Simulation summary

Crystal  Case  Method  Remark  Result
amorphous SiO₂ with 4.1 OH/nm²  reaction SiMe(NMe2)3 → SiC7H21N3(H)* (in which the surface's O-H bond parts, with what it took from the surface in brackets; SiMe(NMe2)3 = tris(dimethylamino)(methyl)silane), 1.45 nm² of surface per supercell  ωB97M-V//r²SCAN+rVV10  not checked against measurements; one patch of a glass that a learned potential made; the reference surface relaxed to a lower form; the slab has a lower form  energy of the adsorbed products relative to the separated reactants -1.44 eV
AlH₂I(a) → AlHI(a) + H(a) on the Mo(110) facet  -  RPBE//rev-vdW-DF2  this method puts whole depositions too far uphill; a bond is so stretched that an adsorbate may be little more than its pieces; an adsorbate has partly split  energy of reaction with all species adsorbed separately 0.04 eV
C–H activation step C5H6(a) → C5H5(a) + H(a) on rhodium (111)  -  RPBE//rev-vdW-DF2  not checked against measurements  energy of reaction with all species adsorbed separately -0.53 eV
BN* dissociation to B* and N* on the Al-terminated RuAl(100) surface  -  r²SCAN+rVV10//rev-vdW-DF2  not checked against measurements  energy of reaction with all species adsorbed separately 1.71 eV